DFT results

bilayer of GaSe-type GaInS2 (S-In-Ga-S from the bottom) on SnS2 with its upper layer shifted 1/6 of the cell's long diagonal from AbC CbbC stacking, labels start at the bottom plane, anions in upper case, common lattice imposed by strain, AbC AccA falls at 1/3 by r²SCAN+rVV10 (remark: not checked against measurements) → energy relative to AbC AccA stacking 45.44 meV per unit cell, van der Waals gap (distance between facing atomic planes) 3.458 Å, electrostatic potential step Δφ across the slab (vacuum above minus below) 421.4 mV